Simulation summary

r2SCAN+D3(BJ)-ATM predicts that the (10-11) surface of Ce2N2Se [P-3m1] (9.1 Å film) (remark: doubtful: it includes the strain energy of another functional's geometry) has a surface energy of 1.5 J/m2.
GGA-PBEsol gives a CsHgTlCl₆(11-20) slab [P312] (3.4 Å film) a surface energy of 0.1 J/m2.
DFT-LDA predicts that As substituting for S (site 3 of 3) in TiPtS3Te [P3m1] (8.33% As) has a density of states within about 0.4 eV of the Fermi level of 0.496 states/eV per atom.
SevenNet-0+D3(BJ) (machine-learned potential) predicts that the (010) surface of RbCO2 [Pbam] (11.3 Å film) has a surface energy of 1.3 J/m2.
r²SCAN gives Ta4WCr [P4/mmm] a lattice constant a of 3.190 Å and a lattice constant c of 9.764 Å.
DFT-LDA gives a PtAg₂(10-11) slab [P-3m1] (6.9 Å film) (remark: doubtful: it includes the strain energy of another functional's geometry) a surface energy of 2.0 J/m2.
r²SCAN gives Ga₆Al₄AsN₃P₆ [C2] an energy of formation of -0.6 eV/atom.
PBEsol+SOC predicts that the (001) surface of HfFe4Ge6 [I-42m] (4.3 Å film) has a largest spin moment on one atom of 2.401 μB and a largest orbital moment on one atom, in size of 0.089 μB.
GGA-PBEsol gives a HfTi₄C₂N₃(110) slab [I4mm] (6.5 Å film) a work function of 3.2 eV.
PET-OMat-S (machine-learned potential) gives Sc₂PtRh₇In₆ [Pm] an energy of formation of -0.6 eV/atom.
HSE predicts that a BaSe₃(001) slab [Cmcm] (8.8 Å film) has an ionization energy of 4.8 eV.
rSCAN predicts that the (100) surface of Ag2TlAsS4 [I222] (10.0 Å film) (remark: doubtful: the cells may differ in a second way, such as a distortion that only some of them made, so their differences needn't come from the stated change) has an ionization energy of 5.4 eV.
MACE-MPA-0 (machine-learned potential) gives LaYSbO₂ [I4mm] an elastic constant C44 of 11.12 GPa, a Poisson's ratio (Hill average) of 0.363, a longitudinal speed of sound in a polycrystal of 4.192 km/s, a transverse speed of sound in a polycrystal of 1.942 km/s and an elastic Debye temperature of 234.9 K.
r²SCAN gives Sr substituting for Ba in Ba2Pt4Ga3Sb [C222] (1 in 6) a substitution energy of -0.1 eV.
r2SCAN+SOC predicts that HfZr₂MoC₄ [P-1] has a density of states within about 0.4 eV of the Fermi level of 0.319 states/eV per atom.
MS-B86bl predicts that a MnPtGe(11-20) slab [P-6m2] (8.5 Å film) has a density of states within about 0.2 eV of the Fermi level of 0.562 states/eV per atom, a spin polarisation near the Fermi level of -14.91 % and a largest spin moment on one atom of 3.938 μB.
r²SCAN gives neutral antisite copper on the tantalum sublattice in TaCu₂Zn₃ [P4/mmm] (24-atom cell, from the pure elements) a defect formation energy of 0.9 eV.
r²SCAN predicts that the (100) surface of HfZrNb2Si2 [I4mm] (5.7 Å film) has a work function of 3.9 eV.
GGA-PBEsol gives MnCo₄ [I4/m] (remark: doubtful) a net moment of 0.5 μB/atom.
HSE predicts that CaBiO₃ [C2/c] has a calculated widest gap near the Fermi level of 1.863 eV and a calculated gap between filled and empty levels of 1.863 eV.
HSE predicts that the (110) surface of AgMnBr3 [C2/m] (11.5 Å film) has an ionization energy of 7.5 eV.
HISS+SOC gives a VIr₂Al₈(001) slab [Immm] (5.5 Å film) (remark: doubtful: it includes the strain energy of another functional's geometry) a surface energy of 2.4 J/m2.
r2SCAN+rVV10 predicts that a Sc₄NbCo₅(110) slab [P4/mmm] (8.7 Å film) has a calculated band gap of 0.0 eV.
GGA-PBEsol predicts that Ag substituting for Si (site 1 of 3) in open-framework Si (Si24) [Cmcm] (2.78% Ag) (remark: doubtful) has a net spin moment of the cell of 0.332 μB and a largest spin moment on one atom of 0.030 μB.